Calculated properties

According to DFT-r2SCAN, the a-ZrO2/crystalline AlNb interface, with 4.5 O/nm² at the interface (remark: a learned potential made the glass) has a Φm of the separated electrode of 4.582 eV and an unrelaxed W_sep of 3.129 J m⁻².